First-principles data

K6AsBi (11-20) [P-6m2], thickness t = 14.9 Å; WC; electron affinity (EA) 1.86 eV